Calculated properties

Cu(100) with adsorbed TaCl5 and no other surface species or termination layer, adsorbed as the whole molecule, 0.99 per square nanometre
functional: vdW-DF2
shortest bond from adsorbate Cl to surface Cu: 2.63 Å